Calculated properties

adsorbed HCl on the Si-terminated (011) facet of IrSi (axes chosen so that b < a < c) | rev-vdW-DF2 (remark: this method missed its lab check on binding energies) | Gibbs adsorption energy within the harmonic approximation at 200 °C and 10 Pa: 0.63 eV | Gibbs adsorption energy within the harmonic approximation at 300 °C and 10 Pa: 0.83 eV | Gibbs adsorption energy within the harmonic approximation at 400 °C and 10 Pa: 1.03 eV
(2×1)-reconstructed Ge(100) with OH/H-capped dimers (one of each per dimer), every OH on the same side of the row, etch step (*Ge)2(*GeH)Ge(OH) + HF(g) + H2O(g) → (*Ge)2(*GeH)GeF + H2O(g) + H2O(g) (HF replacing OH, with H2O as the proton's relay), at a site where one Ge atom starts bonded to O at 1.80, Ge at 2.44, Ge at 2.45, Ge at 2.51 Å, 1.28 nm² cell | RPBE//r2SCAN+rVV10 (remark: not checked against measurements) | total co-adsorption energy of the two molecules in the initial state, negative for binding: -0.60 eV | E$_{rxn}$, isolated reactants to isolated products: -0.33 eV | reaction energy to the adsorbed products, referenced to the separated reactants, excluding desorption: -0.54 eV | energy required to desorb both product molecules into the gas phase: 0.21 eV